Simulation summary

Crystal & Symmetry & Case & Method & Remark & Base-10 logarithm of the diffusivity D (m²/s) at 100 °C & Base-10 logarithm of the diffusivity D (m²/s) at 400 °C & Base-10 logarithm of the diffusivity D (m²/s) at 800 °C & Diffusion E$_{a}$ (local Arrhenius slope, 400 °C) [eV] & Base-10 logarithm of the Arrhenius prefactor for diffusion in m²/s at 400 °C \\
\hline
Al & Fm-3m & Br migration by the interstitial mechanism & RPBE + harmonic transition-state theory on rescaled r2SCAN geometries and vibrations & not checked against measurements; the small cell strains the interstitial, raising its energy; the small cell strains the saddle, raising its energy; the barrier differs much at the rougher settings that chose the path; most of the impurity would be trapped at vacancies, so a measured diffusivity would be lower & -10.2 & -8.4 & -7.6 & 0.29 & -6.2 \\